## La3NiCu3 (space group #2), Ag atom occupying a Cu lattice site (AgCu) (next to 2 Cu), 1 in 12
HSEsol results
density of states within about 0.4 eV of the Fermi level: 0.543 states/eV per atom

## Sn2Ge9Si5 (space group Cm), Ga substituting for Ge (site 2 of 9), 1 in 27
LDA results
density of states within about 0.4 eV of the Fermi level: 0.079 states/eV per atom

## Sc2Rh5B2Ge (space group #127)
HSEsol results
density of states within about 0.4 eV of the Fermi level: 0.168 states/eV per atom

## TaMn4Rh (space group #216)
HSE06 results
remark: doubtful: the average over energy may be far from the value at the Fermi level itself, and can even change the other way
density of states within about 0.4 eV of the Fermi level: 0.715 states/eV per atom

## Sr2CuNi3P4 (space group P-4m2), neutral P vacancy (site 1 of 3), 30-atom cell
r2SCAN results
density of states within about 0.4 eV of the Fermi level: 0.483 states/eV per atom

## B1 cadmium selenide, Zn atom occupying a Cd lattice site (ZnCd), 1 in 16
r2SCAN results
density of states within about 0.4 eV of the Fermi level: 0.247 states/eV per atom

## Ag3AsO4 (space group P-43n), Ta substituting for As, 25% Ta
LDA results
density of states within about 0.4 eV of the Fermi level: 0.312 states/eV per atom

## FeIr6Pt (space group #123)
r²SCAN+rVV10 results
density of states within about 0.4 eV of the Fermi level: 1.014 states/eV per atom
spin polarisation near the Fermi level: 15.17 %
largest spin moment on one atom: 3.192 μB

## Ti3Ir2Ge3 (space group #189)
BLYP results
density of states within about 0.4 eV of the Fermi level: 0.643 states/eV per atom

## vanadium(III) chloride (space group #162), neutral vacancy on the vanadium sublattice (v_{V}), 24-atom cell
rVV10 results
density of states within about 0.4 eV of the Fermi level: 0.702 states/eV per atom
spin polarisation near the Fermi level: 99.78 %
net spin moment of the cell: 7 μB
largest spin moment on one atom: 1.643 μB

## GaAl3N2Sb2 (space group Cmm2), Ge substituting for Sb, 1 in 8
PBEsol results
density of states within about 0.4 eV of the Fermi level: 0.257 states/eV per atom

## In3Ga3N4As2 (space group #8), neutral vacancy on the In sublattice (VIn) (next to 1 N), 36-atom cell
vdW-DF2 results
density of states within about 0.4 eV of the Fermi level: 0.131 states/eV per atom

## Ge3Pb5 (space group #42)
LAK results
density of states within about 0.4 eV of the Fermi level: 0.233 states/eV per atom

## Si2CGe (space group #8)
BEEF-vdW results
density of states within about 0.4 eV of the Fermi level: 0.160 states/eV per atom

## CoNi2InSb (space group #187), neutral vacancy on the Sb sublattice (VSb), 30-atom cell
AM05 results
density of states within about 0.4 eV of the Fermi level: 0.926 states/eV per atom
spin polarisation near the Fermi level: -21.93 %
net spin moment of the cell: 5.074 μB
largest spin moment on one atom: 1.672 μB

## La2Pd6Zn (space group #164), neutral vacancy on the Pd sublattice (VPd), 27-atom cell
r²SCAN+SOC results
density of states within about 0.4 eV of the Fermi level: 0.255 states/eV per atom

## Hf4Ag3PdCu4 (space group #107)
HSE06 results
density of states within about 0.4 eV of the Fermi level: 0.328 states/eV per atom
energy of mixing from HfPdCu and HfAgCu in the P4/mmm structure: -8.839 meV/atom

## kotulskite (PdTe) (space group P63/mmc), Na substituting for Pd, 1 in 16
HSE06 results
density of states within about 0.4 eV of the Fermi level: 0.421 states/eV per atom

## YZn2Ga2 (space group Fmmm)
SOGGA11 results
density of states within about 0.4 eV of the Fermi level: 0.309 states/eV per atom

## SrMoNiP2 (space group #119), neutral Mo-on-Ni antisite defect (MoNi), 25-atom cell
HSEsol results
density of states within about 0.4 eV of the Fermi level: 0.378 states/eV per atom

## Cr2HfZrN4 (space group #160)
r2SCAN results
density of states within about 0.4 eV of the Fermi level: 0.256 states/eV per atom
spin polarisation near the Fermi level: -2.04 %
largest spin moment on one atom: 2.570 μB

## Hf4Co7Ge6 (space group #229), vanadium atom occupying a Co lattice site (6-fold site), 7.14% V
r2SCAN results
density of states within about 0.4 eV of the Fermi level: 0.473 states/eV per atom

## ZrMnGe (space group Pnma)
r2SCAN results
density of states within about 0.4 eV of the Fermi level: 0.535 states/eV per atom
spin polarisation near the Fermi level: -39.40 %
largest spin moment on one atom: 3.214 μB

## Fe3Ni5 (space group Cmmm), Pd substituting for Ni (site 2 of 3), 1 in 20
PBEsol results
density of states within about 0.4 eV of the Fermi level: 0.858 states/eV per atom
spin polarisation near the Fermi level: -51.10 %
net spin moment of the cell: 44.77 μB
largest spin moment on one atom: 2.784 μB